Relaxed structures from a DFT study of these cases:
- a layer of atomic H on the Mo(111) surface; 9.7 H atoms/nm²
- subsurface interstitial H under the Mo(111) surface
- inward diffusion of H at the Mo(111) surface
- outward diffusion of H at the Mo(111) surface
- the transition state for diffusion of H into the Mo(111) surface

They can include metastable forms, forms that only their symmetry keeps from distorting, and reference structures, such as a clean host or a free molecule. Many lattices were held, and may come from another functional. Learned potentials proposed many of the starting structures, and made any amorphous part.

A slab (5 H and 36 Mo atoms), relaxed in rev-vdW-DF2 with the first 9 atoms held:
41
Lattice="7.7127 0 0 -3.8564 6.6794 0 0 0 23.5" pbc="T T F"
Mo 2.571 0 5.5
Mo -1.286 2.227 5.5
Mo 2.571 4.453 5.5
Mo 5.142 0 6.409
Mo 1.286 2.227 6.409
Mo -2.571 4.453 6.409
Mo 0 0 7.318
Mo 3.856 2.227 7.318
Mo 0 4.453 7.318
Mo 6.428 2.224 8.07
Mo 2.571 4.453 8.069
Mo -1.284 6.678 8.07
Mo 1.285 2.225 9.07
Mo -2.57 4.452 9.07
Mo 1.286 6.678 9.071
Mo 3.855 2.228 9.956
Mo 0.001 4.45 9.956
Mo -3.854 6.677 9.956
Mo 2.569 0.003 10.889
Mo -1.287 2.229 10.889
Mo 2.571 4.452 10.889
Mo 1.291 2.232 11.778
Mo 5.134 4.451 11.777
Mo 1.291 6.67 11.763
Mo 3.856 2.227 12.737
Mo 0.005 4.459 12.74
Mo 3.849 6.677 12.74
Mo 2.56 0.007 13.614
Mo -1.286 2.239 13.615
Mo 2.577 4.442 13.623
Mo 5.126 0.028 14.47
Mo 1.268 2.206 14.497
Mo -2.544 4.458 14.496
Mo -0.004 0.054 15.239
Mo 3.899 2.154 15.217
Mo -0.044 4.484 15.239
H 1.787 3.763 15.424
H 3.557 4.788 15.419
H 0.546 1.631 16.13
H -1.686 4.794 16.13
H 4.742 0.699 16.179

A slab (5 H and 36 Mo atoms), relaxed in rev-vdW-DF2 with the first 9 atoms held:
41
Lattice="7.7127 0 0 -3.8564 6.6794 0 0 0 23.5" pbc="T T F"
Mo 2.571 0 5.5
Mo -1.286 2.227 5.5
Mo 2.571 4.453 5.5
Mo 5.142 0 6.409
Mo 1.286 2.227 6.409
Mo -2.571 4.453 6.409
Mo 0 0 7.318
Mo 3.856 2.227 7.318
Mo 0 4.453 7.318
Mo 2.571 0.001 8.069
Mo -1.284 2.227 8.069
Mo 2.57 4.452 8.071
Mo 1.281 2.219 9.073
Mo 5.14 4.449 9.074
Mo 1.283 6.675 9.074
Mo 3.857 2.223 9.957
Mo -0.003 4.452 9.957
Mo 3.855 6.676 9.959
Mo 6.425 2.223 10.887
Mo 2.569 4.449 10.883
Mo -1.287 6.676 10.887
Mo 5.151 0.001 11.778
Mo 1.292 2.238 11.764
Mo -2.574 4.461 11.778
Mo 3.853 2.212 12.732
Mo -0.011 4.443 12.733
Mo 3.853 6.674 12.749
Mo 6.415 2.242 13.608
Mo 2.572 4.456 13.648
Mo -1.266 6.677 13.607
Mo 1.296 2.246 14.464
Mo 5.107 4.427 14.518
Mo 1.28 6.636 14.517
Mo 0.069 0.117 15.25
Mo 3.875 2.282 15.208
Mo 0.038 4.498 15.208
H 6.175 1.216 15.494
H -2.035 5.952 15.5
H 0.924 1.594 16.194
H 4.73 3.68 16.201
H 0.818 5.94 16.201

A slab (5 H and 36 Mo atoms), relaxed in rev-vdW-DF2 with the first 9 atoms held:
41
Lattice="7.7127 0 0 -3.8564 6.6794 0 0 0 23.5" pbc="T T F"
Mo 2.571 0 5.5
Mo -1.286 2.227 5.5
Mo 2.571 4.453 5.5
Mo 5.142 0 6.409
Mo 1.286 2.227 6.409
Mo -2.571 4.453 6.409
Mo 0 0 7.318
Mo 3.856 2.227 7.318
Mo 0 4.453 7.318
Mo -1.285 2.225 8.069
Mo 2.569 4.453 8.069
Mo -1.287 6.676 8.067
Mo 1.284 2.219 9.072
Mo 5.14 4.45 9.067
Mo 1.28 6.675 9.072
Mo 3.853 2.222 9.952
Mo -0.003 4.451 9.959
Mo 3.856 6.676 9.959
Mo 6.426 2.223 10.889
Mo 2.569 4.45 10.89
Mo -1.286 6.678 10.885
Mo 5.158 0.001 11.78
Mo 1.278 2.241 11.78
Mo 5.133 4.437 11.773
Mo 3.85 2.216 12.727
Mo -0.002 4.448 12.746
Mo 3.853 6.675 12.746
Mo 2.583 0.021 13.55
Mo -1.283 2.233 13.658
Mo 2.575 4.459 13.657
Mo 5.133 4.438 14.448
Mo 1.27 2.225 14.513
Mo 1.291 6.665 14.513
Mo 3.872 2.253 15.184
Mo 0.15 0.012 15.252
Mo -0.063 4.589 15.252
H 6.276 1.234 15.438
H 1.788 3.825 15.439
H -1.973 5.493 15.865
H 1.231 1.331 16.166
H 0.539 6.183 16.166

A slab (5 H and 36 Mo atoms), relaxed in rev-vdW-DF2 with the first 9 atoms held:
41
Lattice="7.7127 0 0 -3.8564 6.6794 0 0 0 23.5" pbc="T T F"
Mo 2.571 0 5.5
Mo -1.286 2.227 5.5
Mo 2.571 4.453 5.5
Mo 5.142 0 6.409
Mo 1.286 2.227 6.409
Mo -2.571 4.453 6.409
Mo 0 0 7.318
Mo 3.856 2.227 7.318
Mo 0 4.453 7.318
Mo -1.285 2.226 8.068
Mo 2.571 4.454 8.068
Mo -1.288 6.676 8.069
Mo 1.283 2.222 9.074
Mo 5.139 4.451 9.073
Mo 1.282 6.675 9.073
Mo 7.711 0 9.96
Mo 3.852 2.223 9.953
Mo 0 4.452 9.958
Mo 2.571 0.001 10.888
Mo 6.424 2.226 10.881
Mo 2.569 4.452 10.887
Mo 5.145 0.008 11.774
Mo 1.285 2.232 11.779
Mo 5.144 4.446 11.763
Mo 3.857 2.232 12.742
Mo -0.004 4.441 12.736
Mo 3.842 6.677 12.74
Mo 2.579 0.016 13.621
Mo -1.272 2.235 13.628
Mo 2.557 4.463 13.616
Mo 1.264 2.192 14.522
Mo -2.56 4.493 14.473
Mo 1.263 6.654 14.512
Mo 3.898 2.297 15.213
Mo 0.021 4.511 15.212
Mo -3.789 6.676 15.228
H 5.728 1.532 15.445
H 2.311 3.451 15.496
H 0.97 1.382 16.192
H -2.783 5.287 16.158
H 0.803 5.96 16.197

A slab (5 H and 36 Mo atoms), relaxed in rev-vdW-DF2 with the first 9 atoms held:
41
Lattice="7.7127 0 0 -3.8564 6.6794 0 0 0 23.5" pbc="T T F"
Mo 2.571 0 5.5
Mo -1.286 2.227 5.5
Mo 2.571 4.453 5.5
Mo 5.142 0 6.409
Mo 1.286 2.227 6.409
Mo -2.571 4.453 6.409
Mo 0 0 7.318
Mo 3.856 2.227 7.318
Mo 0 4.453 7.318
Mo 2.571 0.001 8.069
Mo -1.284 2.227 8.069
Mo 2.57 4.452 8.071
Mo 1.281 2.219 9.074
Mo 5.14 4.449 9.075
Mo 1.283 6.675 9.075
Mo 3.857 2.223 9.957
Mo -0.003 4.452 9.957
Mo 3.855 6.676 9.959
Mo 6.425 2.223 10.887
Mo 2.568 4.449 10.883
Mo -1.287 6.676 10.887
Mo 5.151 0.001 11.776
Mo 1.291 2.238 11.763
Mo -2.574 4.46 11.777
Mo 3.853 2.212 12.731
Mo -0.012 4.443 12.732
Mo 3.854 6.674 12.748
Mo 6.414 2.242 13.609
Mo 2.572 4.456 13.648
Mo -1.267 6.677 13.605
Mo 1.296 2.246 14.464
Mo 5.106 4.427 14.52
Mo 1.279 6.636 14.516
Mo 0.071 0.115 15.249
Mo 3.874 2.281 15.207
Mo 0.037 4.499 15.208
H 6.18 1.22 15.486
H -2.038 5.944 15.51
H 0.93 1.588 16.194
H 4.727 3.678 16.201
H 0.819 5.942 16.201

A slab (5 H and 36 Mo atoms), relaxed in rev-vdW-DF2 with the first 9 atoms held:
41
Lattice="7.7127 0 0 -3.8564 6.6794 0 0 0 23.5" pbc="T T F"
Mo 2.571 0 5.5
Mo -1.286 2.227 5.5
Mo 2.571 4.453 5.5
Mo 5.142 0 6.409
Mo 1.286 2.227 6.409
Mo -2.571 4.453 6.409
Mo 0 0 7.318
Mo 3.856 2.227 7.318
Mo 0 4.453 7.318
Mo 2.568 0.001 8.069
Mo -1.285 2.226 8.06
Mo 2.57 4.454 8.072
Mo 1.287 2.221 9.075
Mo -2.572 4.454 9.076
Mo 1.281 6.677 9.074
Mo 3.85 2.228 9.956
Mo 0 4.463 9.954
Mo -3.853 6.677 9.96
Mo 6.426 2.183 10.845
Mo 2.577 0.007 10.901
Mo 2.562 4.456 10.894
Mo 5.161 0.013 11.795
Mo 1.294 2.24 11.785
Mo 5.095 4.489 11.768
H -1.28 3.29 12.289
Mo 7.705 0.012 12.771
Mo 3.85 2.224 12.755
Mo 0.043 4.488 12.791
Mo 2.584 0.019 13.613
Mo 2.587 4.461 13.685
Mo 6.414 2.196 13.753
Mo 1.294 2.246 14.51
Mo -2.579 4.481 14.507
Mo 1.284 6.627 14.557
Mo 3.834 2.266 15.211
Mo 0.14 0.017 15.293
Mo 0.017 4.508 15.261
H 6.252 1.253 15.471
H -2.556 5.399 16.141
H 1.264 1.371 16.175
H 0.693 6.042 16.231

A slab (5 H and 36 Mo atoms), relaxed in rev-vdW-DF2 with the first 9 atoms held:
41
Lattice="7.7127 0 0 -3.8564 6.6794 0 0 0 23.5" pbc="T T F"
Mo 2.571 0 5.5
Mo -1.286 2.227 5.5
Mo 2.571 4.453 5.5
Mo 5.142 0 6.409
Mo 1.286 2.227 6.409
Mo -2.571 4.453 6.409
Mo 0 0 7.318
Mo 3.856 2.227 7.318
Mo 0 4.453 7.318
Mo -1.285 2.226 8.06
Mo 2.57 4.453 8.071
Mo -1.285 6.678 8.069
Mo 1.283 2.221 9.074
Mo 5.14 4.455 9.074
Mo 1.28 6.675 9.076
Mo 3.851 2.223 9.953
Mo 0 4.456 9.961
Mo -3.851 6.669 9.955
Mo 6.391 2.241 10.853
Mo 2.576 4.455 10.896
Mo -1.285 6.671 10.901
Mo 1.34 2.258 11.762
Mo 5.141 4.432 11.795
Mo 1.288 6.672 11.79
H -0.359 1.701 12.307
Mo 3.862 2.218 12.754
Mo -0.008 4.448 12.764
Mo 3.862 6.618 12.796
Mo 2.583 0 13.608
Mo 2.565 4.438 13.686
Mo 6.358 2.258 13.752
Mo 1.298 2.229 14.499
Mo 5.117 4.466 14.525
Mo 1.278 6.619 14.54
Mo 3.805 2.237 15.225
Mo 0.008 4.501 15.245
Mo 0.124 0.019 15.303
H 6.256 1.247 15.455
H -2.576 5.41 16.149
H 1.26 1.381 16.174
H 0.694 6.032 16.217

A slab (5 H and 36 Mo atoms), relaxed in rev-vdW-DF2 with the first 9 atoms held:
41
Lattice="7.7127 0 0 -3.8564 6.6794 0 0 0 23.5" pbc="T T F"
Mo 2.571 0 5.5
Mo -1.286 2.227 5.5
Mo 2.571 4.453 5.5
Mo 5.142 0 6.409
Mo 1.286 2.227 6.409
Mo -2.571 4.453 6.409
Mo 0 0 7.318
Mo 3.856 2.227 7.318
Mo 0 4.453 7.318
Mo -1.286 2.226 8.061
Mo 2.572 4.454 8.071
Mo -1.287 6.679 8.07
Mo 1.283 2.221 9.074
Mo 5.139 4.456 9.075
Mo 1.281 6.677 9.075
Mo 3.851 2.227 9.952
Mo 0.001 4.463 9.953
Mo -3.853 6.675 9.965
Mo 6.388 2.208 10.854
Mo 2.57 4.459 10.898
Mo -1.279 6.673 10.899
Mo 5.155 0.013 11.797
Mo 1.341 2.231 11.757
Mo 5.126 4.45 11.791
H -0.371 2.744 12.312
Mo 3.86 2.226 12.753
Mo 0.006 4.499 12.789
Mo 3.849 6.675 12.773
Mo 2.571 0.024 13.601
Mo 2.573 4.462 13.686
Mo 6.357 2.217 13.765
Mo 1.284 2.251 14.497
Mo 5.12 4.472 14.508
Mo 1.275 6.626 14.557
Mo 3.797 2.255 15.221
Mo 0.14 0.028 15.288
Mo -0.013 4.518 15.26
H 6.248 1.243 15.478
H -2.517 5.429 16.122
H 1.323 1.382 16.154
H 0.665 6.051 16.229

A slab (5 H and 36 Mo atoms), relaxed in rev-vdW-DF2 with the first 9 atoms held:
41
Lattice="7.7127 0 0 -3.8564 6.6794 0 0 0 23.5" pbc="T T F"
Mo 2.571 0 5.5
Mo -1.286 2.227 5.5
Mo 2.571 4.453 5.5
Mo 5.142 0 6.409
Mo 1.286 2.227 6.409
Mo -2.571 4.453 6.409
Mo 0 0 7.318
Mo 3.856 2.227 7.318
Mo 0 4.453 7.318
Mo -1.285 2.227 8.061
Mo 2.569 4.45 8.07
Mo -1.287 6.678 8.071
Mo 1.287 2.221 9.074
Mo 5.14 4.455 9.074
Mo 1.283 6.677 9.075
Mo 3.851 2.223 9.958
Mo -0.002 4.455 9.956
Mo 3.86 6.67 9.953
Mo -1.283 2.264 10.855
Mo 2.576 4.445 10.899
Mo -1.296 6.677 10.899
Mo 1.293 2.248 11.786
Mo 5.147 4.437 11.796
Mo 1.256 6.634 11.761
H 6.409 1.153 12.319
Mo 3.851 2.227 12.757
Mo -0.005 4.439 12.761
Mo -3.816 6.64 12.802
Mo 2.601 0.006 13.607
Mo 2.572 4.452 13.681
Mo -1.296 2.294 13.758
Mo 1.303 2.244 14.507
Mo -2.581 4.474 14.524
Mo 1.295 6.628 14.536
Mo 3.83 2.25 15.215
Mo 0.145 0.029 15.301
Mo 0.03 4.523 15.255
H 6.267 1.252 15.454
H 1.31 1.365 16.169
H -2.564 5.413 16.151
H 0.703 6.076 16.214

A slab (5 H and 36 Mo atoms), relaxed in rev-vdW-DF2 with the first 9 atoms held:
41
Lattice="7.7127 0 0 -3.8564 6.6794 0 0 0 23.5" pbc="T T F"
Mo 2.571 0 5.5
Mo -1.286 2.227 5.5
Mo 2.571 4.453 5.5
Mo 5.142 0 6.409
Mo 1.286 2.227 6.409
Mo -2.571 4.453 6.409
Mo 0 0 7.318
Mo 3.856 2.227 7.318
Mo 0 4.453 7.318
Mo -1.284 2.227 8.064
Mo 2.571 4.452 8.07
Mo -1.285 6.679 8.069
Mo 5.141 0 9.077
Mo 1.285 2.224 9.066
Mo -2.572 4.455 9.077
Mo 3.863 2.226 9.957
Mo -0.002 4.455 9.961
Mo 3.853 6.674 9.961
Mo 6.416 2.227 10.888
Mo 2.572 4.459 10.901
Mo -1.283 6.674 10.891
Mo 1.321 2.214 11.713
Mo 5.144 0.012 11.789
Mo 5.136 4.437 11.786
Mo 7.704 0.001 12.761
Mo 3.844 2.225 12.759
Mo -0.016 4.502 12.756
H 0.261 2.688 13.106
Mo 2.549 0.028 13.616
Mo 6.321 2.218 13.708
Mo 2.571 4.473 13.674
Mo 5.117 4.459 14.495
Mo 1.255 6.645 14.545
Mo 1.322 2.25 14.567
Mo 3.769 2.237 15.255
Mo -0.031 4.537 15.253
Mo -3.806 6.649 15.26
H 6.247 1.269 15.442
H -2.649 5.375 16.138
H 0.617 6.069 16.218
H 2.096 2.167 16.256

A slab (5 H and 36 Mo atoms), relaxed in rev-vdW-DF2 with the first 9 atoms held:
41
Lattice="7.7127 0 0 -3.8564 6.6794 0 0 0 23.5" pbc="T T F"
Mo 2.571 0 5.5
Mo -1.286 2.227 5.5
Mo 2.571 4.453 5.5
Mo 5.142 0 6.409
Mo 1.286 2.227 6.409
Mo -2.571 4.453 6.409
Mo 0 0 7.318
Mo 3.856 2.227 7.318
Mo 0 4.453 7.318
Mo 2.575 0.003 8.072
Mo -1.279 2.22 8.06
Mo 2.565 4.452 8.067
Mo 5.109 4.47 9.023
Mo 5.144 0.001 9.076
Mo 1.287 2.216 9.078
Mo 3.847 2.215 9.972
Mo 0.064 4.472 9.953
Mo 3.861 6.665 9.976
H -1.606 3.894 10.457
Mo 2.575 0.007 10.914
Mo 6.439 2.147 10.931
Mo 2.58 4.447 10.912
Mo 1.285 2.235 11.794
Mo 1.297 6.666 11.807
Mo 5.103 4.465 11.871
Mo 3.854 2.211 12.768
Mo -0.003 4.433 12.788
Mo 3.85 6.676 12.795
Mo 2.581 0.004 13.619
Mo 6.409 2.235 13.682
Mo 2.566 4.444 13.693
Mo 1.288 2.229 14.513
Mo 5.117 4.445 14.534
Mo 1.28 6.628 14.545
Mo 3.834 2.245 15.227
Mo 0.12 0.025 15.307
Mo 0.017 4.5 15.256
H 6.269 1.255 15.429
H -2.524 5.46 16.123
H 1.193 1.4 16.201
H 0.722 6.017 16.226

A slab (5 H and 36 Mo atoms), relaxed in rev-vdW-DF2 with the first 9 atoms held:
41
Lattice="7.7127 0 0 -3.8564 6.6794 0 0 0 23.5" pbc="T T F"
Mo 2.571 0 5.5
Mo -1.286 2.227 5.5
Mo 2.571 4.453 5.5
Mo 5.142 0 6.409
Mo 1.286 2.227 6.409
Mo -2.571 4.453 6.409
Mo 0 0 7.318
Mo 3.856 2.227 7.318
Mo 0 4.453 7.318
Mo -1.283 2.23 8.065
Mo 2.57 4.446 8.073
Mo -1.296 6.678 8.059
Mo 5.167 0.017 9.024
Mo 1.284 2.212 9.076
Mo 5.136 4.454 9.078
Mo 7.699 0 9.977
Mo 3.85 2.237 9.971
Mo -0.023 4.387 9.952
H 0.322 6.113 10.463
Mo 2.502 0.026 10.935
Mo 6.416 2.22 10.913
Mo 2.574 4.448 10.911
Mo 1.27 2.255 11.8
Mo 5.131 4.442 11.802
Mo 5.188 0.026 11.874
Mo -0.002 0.006 12.794
Mo 3.842 2.232 12.77
Mo -0.014 4.449 12.79
Mo 2.578 0.019 13.616
Mo 6.407 2.245 13.688
Mo 2.563 4.459 13.696
Mo 1.278 2.248 14.515
Mo 5.117 4.465 14.509
Mo 1.294 6.65 14.571
Mo 3.83 2.265 15.228
Mo 0.125 0.028 15.308
Mo -0.005 4.52 15.257
H 6.286 1.275 15.449
H -2.559 5.413 16.133
H 1.23 1.396 16.191
H 0.597 6.078 16.221

A slab (5 H and 36 Mo atoms), relaxed in rev-vdW-DF2 with the first 9 atoms held:
41
Lattice="7.7127 0 0 -3.8564 6.6794 0 0 0 23.5" pbc="T T F"
Mo 2.571 0 5.5
Mo -1.286 2.227 5.5
Mo 2.571 4.453 5.5
Mo 5.142 0 6.409
Mo 1.286 2.227 6.409
Mo -2.571 4.453 6.409
Mo 0 0 7.318
Mo 3.856 2.227 7.318
Mo 0 4.453 7.318
Mo -1.284 2.227 8.068
Mo 2.571 4.453 8.069
Mo -1.287 6.678 8.068
Mo 1.286 2.222 9.07
Mo -2.571 4.455 9.071
Mo 1.281 6.678 9.069
Mo 0 0 9.96
Mo 3.855 2.223 9.953
Mo -0.002 4.454 9.956
Mo 2.571 0.002 10.888
Mo -1.284 2.226 10.889
Mo 2.57 4.451 10.891
Mo 5.158 0.003 11.785
Mo 1.281 2.249 11.777
Mo 5.138 4.432 11.775
Mo 3.855 2.222 12.737
Mo -0.009 4.453 12.74
Mo -3.854 6.678 12.746
Mo 2.566 0.008 13.542
Mo 6.422 2.232 13.661
Mo 2.559 4.436 13.664
Mo 1.278 2.243 14.477
Mo 5.14 4.436 14.476
Mo 1.281 6.668 14.517
Mo 3.829 2.203 15.2
Mo -0.044 4.524 15.212
Mo 0.144 0.006 15.293
H 6.313 1.259 15.417
H 2.51 5.411 15.392
H 0.235 6.368 16.022
H 1.39 1.248 16.079
H -2.478 5.426 16.08

A slab (5 H and 36 Mo atoms), relaxed in rev-vdW-DF2 with the first 9 atoms held:
41
Lattice="7.7127 0 0 -3.8564 6.6794 0 0 0 23.5" pbc="T T F"
Mo 2.571 0 5.5
Mo -1.286 2.227 5.5
Mo 2.571 4.453 5.5
Mo 5.142 0 6.409
Mo 1.286 2.227 6.409
Mo -2.571 4.453 6.409
Mo 0 0 7.318
Mo 3.856 2.227 7.318
Mo 0 4.453 7.318
Mo -1.285 2.229 8.065
Mo 2.569 4.455 8.069
Mo -1.288 6.679 8.069
Mo 1.286 2.221 9.077
Mo 5.14 4.453 9.067
Mo 1.284 6.678 9.078
Mo -0.004 0.005 9.96
Mo 3.854 2.221 9.955
Mo -0.003 4.454 9.962
Mo 2.577 0.003 10.899
Mo -1.281 2.219 10.886
Mo 2.564 4.449 10.885
Mo 5.102 4.476 11.719
Mo 5.157 0.004 11.789
Mo 1.286 2.232 11.779
Mo 3.853 2.215 12.751
Mo 0.056 4.46 12.753
Mo 3.857 6.666 12.768
H -1.656 3.825 13.121
Mo 2.588 0.014 13.639
Mo 6.446 2.147 13.692
Mo 2.591 4.444 13.672
Mo 1.298 2.223 14.51
Mo -2.592 4.503 14.565
Mo 1.281 6.614 14.554
Mo 3.87 2.254 15.207
Mo 0.096 0.021 15.295
Mo 0.06 4.482 15.258
H 6.154 1.298 15.465
H 1.16 1.396 16.196
H -2.806 5.302 16.233
H 0.848 5.915 16.244

A slab (5 H and 36 Mo atoms), relaxed in rev-vdW-DF2 with the first 9 atoms held:
41
Lattice="7.7127 0 0 -3.8564 6.6794 0 0 0 23.5" pbc="T T F"
Mo 2.571 0 5.5
Mo -1.286 2.227 5.5
Mo 2.571 4.453 5.5
Mo 5.142 0 6.409
Mo 1.286 2.227 6.409
Mo -2.571 4.453 6.409
Mo 0 0 7.318
Mo 3.856 2.227 7.318
Mo 0 4.453 7.318
Mo 2.568 0 8.069
Mo -1.284 2.226 8.068
Mo 2.568 4.454 8.068
Mo 1.28 2.224 9.072
Mo 5.139 4.454 9.072
Mo 1.283 6.679 9.072
Mo 3.853 2.227 9.952
Mo -0.006 4.454 9.957
Mo 3.852 6.677 9.959
Mo 2.572 -0.001 10.887
Mo 6.422 2.226 10.892
Mo 2.571 4.45 10.884
Mo 5.147 0.006 11.775
Mo 1.281 2.233 11.765
Mo 5.139 4.447 11.78
Mo 7.707 0.001 12.746
Mo 3.848 2.225 12.73
Mo -0.001 4.439 12.738
Mo 6.399 2.228 13.636
Mo 2.574 4.447 13.63
Mo -1.269 6.67 13.605
Mo 1.304 2.222 14.471
Mo 5.117 4.486 14.505
Mo 1.276 6.638 14.496
Mo 3.795 2.227 15.188
Mo 0.06 4.485 15.244
Mo 0.096 0.025 15.256
H 6.228 1.193 15.416
H -1.46 3.251 15.388
H -2.653 5.432 16.123
H 1.169 1.4 16.16
H 1.09 5.778 16.151

A slab (5 H and 36 Mo atoms), relaxed in rev-vdW-DF2 with the first 9 atoms held:
41
Lattice="7.7127 0 0 -3.8564 6.6794 0 0 0 23.5" pbc="T T F"
Mo 2.571 0 5.5
Mo -1.286 2.227 5.5
Mo 2.571 4.453 5.5
Mo 5.142 0 6.409
Mo 1.286 2.227 6.409
Mo -2.571 4.453 6.409
Mo 0 0 7.318
Mo 3.856 2.227 7.318
Mo 0 4.453 7.318
Mo 2.561 0 8.06
Mo -1.283 2.233 8.07
Mo 2.572 4.448 8.067
Mo 1.312 6.66 9.025
Mo 1.279 2.22 9.079
Mo -2.571 4.46 9.077
Mo 3.837 2.291 9.95
Mo -0.008 4.441 9.973
Mo 3.842 6.675 9.978
H 4.18 0.564 10.468
Mo -1.284 2.23 10.912
Mo 2.56 4.456 10.912
Mo -1.359 6.655 10.934
Mo 1.271 2.243 11.796
Mo 5.127 4.431 11.804
Mo 1.332 6.655 11.871
Mo 3.841 2.22 12.784
Mo -0.017 4.44 12.777
Mo 3.854 6.675 12.794
Mo 2.576 0.004 13.614
Mo 6.406 2.235 13.69
Mo 2.561 4.447 13.698
Mo 1.271 2.24 14.514
Mo 5.119 4.455 14.511
Mo 1.293 6.633 14.568
Mo 3.82 2.246 15.228
Mo 0.126 0.014 15.306
Mo -0.002 4.511 15.256
H 6.283 1.262 15.445
H -2.559 5.402 16.136
H 1.256 1.373 16.183
H 0.568 6.095 16.216

A slab (5 H and 36 Mo atoms), relaxed in rev-vdW-DF2 with the first 9 atoms held:
41
Lattice="7.7127 0 0 -3.8564 6.6794 0 0 0 23.5" pbc="T T F"
Mo 2.571 0 5.5
Mo -1.286 2.227 5.5
Mo 2.571 4.453 5.5
Mo 5.142 0 6.409
Mo 1.286 2.227 6.409
Mo -2.571 4.453 6.409
Mo 0 0 7.318
Mo 3.856 2.227 7.318
Mo 0 4.453 7.318
Mo 2.563 0.001 8.071
Mo -1.281 2.234 8.057
Mo 2.574 4.45 8.066
Mo 1.281 6.641 9.025
Mo 1.278 2.223 9.076
Mo -2.569 4.459 9.08
Mo 3.806 2.274 9.95
Mo 0.005 4.462 9.974
Mo -3.841 6.675 9.978
H 5.141 1.116 10.457
Mo 2.567 0.001 10.915
Mo -1.228 2.278 10.934
Mo 2.57 4.462 10.911
Mo 1.295 2.25 11.799
Mo -2.568 4.448 11.801
Mo 1.303 6.64 11.866
Mo 0.008 0.008 12.785
Mo 3.861 2.234 12.782
Mo 0 4.447 12.784
Mo 2.584 0.013 13.617
Mo -1.292 2.24 13.684
Mo 2.578 4.458 13.694
Mo 1.29 2.247 14.513
Mo -2.577 4.47 14.51
Mo 1.297 6.64 14.564
Mo 3.841 2.26 15.225
Mo 0.13 0.024 15.301
Mo 0.013 4.511 15.26
H 6.279 1.272 15.444
H -2.563 5.415 16.136
H 1.248 1.383 16.184
H 0.639 6.063 16.226
